transition-state theory on HSE06-D3(BJ)//r2SCAN+rVV10 run on amorphous SiO2 with 4.1 OH per nm², reaction O-H* + O-Ti(C5H5)(NMe2)2* → (O)2Ti(C5H5)(NMe2)* + HNMe2 (later ligand exchange; following O-H* + TiCp(NMe2)3 → O-Ti(C5H5)(NMe2)2* + HNMe2; the grafted Ti is bonded to one O of the surface), 1.45 nm² cell (remark: r2SCAN+rVV10 missed its lab check on barriers; one patch of a glass that a learned potential made) finished: log10 of the first-order rate constant for barrier crossing in 1/s at 100 °C = 9.2, log10 of the first-order rate constant for barrier crossing in 1/s at 200 °C = 9.9, log10 of the first-order rate constant for barrier crossing in 1/s at 300 °C = 10.4, log10 of the first-order rate constant for barrier crossing in 1/s at 400 °C = 10.7
transition-state theory on r2SCAN+rVV10 run on OH-passivated Si(111) with one OH per outermost Si atom, etch step (*Si)3Si(OH) + HF(g) + H2O(g) → (*Si)2SiF(OH) + *SiH + H2O(g) (HF breaking the Si-Si back bond, with H2O as the proton's relay), computational cell spanning 1.15 nm² in the surface plane (remark: this method missed its lab check on barriers; a higher saddle may lie on the way) finished: common logarithm of the rate coefficient in s⁻¹ for crossing the barrier from the adsorbed state at 25 °C = -18.3, common logarithm of the rate coefficient in s⁻¹ for crossing the barrier from the adsorbed state at 250 °C = -4.9, common logarithm of the rate coefficient in s⁻¹ for crossing the barrier from the adsorbed state at 600 °C = 2.2
transition-state theory on HSE06-D3(BJ)//r2SCAN+rVV10 run on otherwise clean Ge(001)-(2×1) surface, reaction Si2H5* → SiH2* + SiH3* (decomposition of an adsorbed fragment; the group's SiH3 moves to a surface Ge atom that is three or more bonds from its site, and its Si atom bonds to a surface Ge atom that is two bonds from its site) at the two atoms of one dimer (Ge-Si2H5 and Ge-H), cell cross-section 2.56 nm² parallel to the surface (remark: r2SCAN+rVV10 missed its lab check on barriers; a higher saddle may lie on the way; a lower path may exist; a state with two lone dangling bonds may have a lower, spin-polarized form; other bonds change too; the reference surface relaxed to a lower form) finished: log k (base 10, s⁻¹), 300 °C = -8.0, log k (base 10, s⁻¹), 400 °C = -5.0, log k (base 10, s⁻¹), 500 °C = -2.7